Simulation summary

Q: What does DFT-r2SCAN give for tetragonal AlCr4Ga (P4/nmm) (remark: doubtful: the cells may be in different spin or electronic states, so their differences needn't come from the stated change)?
A: The c33 is 297.8 GPa and the c44 is 111.4 GPa.

Task: estimate the DFT-PBEsol result for monoclinic AgCNS.
Answer: conduction-band effective mass 0.55 m₀